{"formula": "an N vacancy near the interface of Si3N4 on the polar faces of Al0.25Ga0.75N", "case": "5.0 Å into the amorphous Si3N4 from interface 1, the metal face, (0001), of Al0.25Ga0.75N against Si3N4, at a site bonded to 3 Si", "xc": "TASK", "remark": "one site in one model; one charge is only metastable; the glass itself may hold the carrier; includes a wider rearrangement of the stack; its rebonding leaves an atom further out short of a bond; the same calculation in HSE06 missed its lab check", "+3/+1 trap level above the Al0.25Ga0.75N valence band edge [eV]": 0.58}
{"formula": "Al vacancy near the interface of SiO2 on the polar faces of Al0.25Ga0.75N", "case": "IF 1, metal-face (0001) Al0.25Ga0.75N against SiO2, depth 3.1 Å in Al0.25Ga0.75N, NN: 4 N", "xc": "HISS", "remark": "one site in one model; a metastable level in HSE06; a broken-symmetry spin state; the same calculation in HSE06 missed its lab check", "+1/0 trap level above the Al0.25Ga0.75N valence band edge [eV]": 1.28}
{"formula": "near-interface H_i at the Al0.25Ga0.75N(0001)/Al2O3 interface", "case": "4.6 Å into amorphous Al2O3 from interface 2, N face (000-1) of Al0.25Ga0.75N against Al2O3, bonded to 1 O at charge +1 and to 2 Al at charge -1", "xc": "r2SCAN", "remark": "one site in one model; its depth differs with its charge; the same calculation in HSE06 missed its lab check", "+1/-1 trap level above the Al0.25Ga0.75N valence band edge [eV]": 2.51}